Formula	Symmetry	System	Method	Remark	Result
ZrSi2	Cmcm, orthorhombic	S in an interstitial position, alternative low-energy site, S replacing and ejecting Si, coordinated by 3 Si and 4 Zr, displaced Si host atoms, 0.42 Å from closest ideal Si position	r2SCAN	-	vibrational energy ħω of S in the fixed host (lowest of three modes) 22 meV; vibrational energy ħω of S in the fixed host (middle of three modes) 23 meV; vibrational energy ħω of S in the fixed host (highest of three modes) 32 meV
(2×1)-reconstructed Ge(100) surface with one Ge–OH and one Ge–H per dimer, all Ge–OH on the same side of the row	-	surface O atom (bonded to H and Ge, and to Zn of the adsorbate; donating an H bond to O; level with the adsorbate-free surface's top heavy atom) beside reacted ZnEt2 (split into C2H6OZn (with OH from the slab, on O) and C2H5 (on Ge)), adsorbate coverage of 0.78 per nm²	HSE06 ΔSCF on r2SCAN+rVV10 geometries	its lab check passed, but had no case like this; other products may be lower	core-level O 1s binding energy (from the vacuum level of the adsorbate-free surface, calibrated to one measured line) 536.45 eV
adsorbed W 3-mer on O-modified Mo(110) (2×1 adlayer, θ = 1/2, threefold-coordinated sites)	-	lowest energy found, reactions with the surface allowed	r2SCAN+rVV10	this method missed its lab check; it reacts with the surface, and a lower structure may well be missing	binding energy per atom against isolated adatoms (positive if bound) 1.24 eV; energy per atom relative to the bulk metal 1.30 eV; binding energy per atom against free atoms (positive if bound) 7.05 eV
GaAs	F-43m, cubic	ordered Sn-for-Ga substitution (1 per 8 Ga sites), neutral Ga7SnAs8 supercell, space group F-43m, uniaxial tension along [111], all other stress components relaxed	r2SCAN	-	distance between the Ga-As neighbours that the load stretches most (at 20% tensile strain) 3.228 Å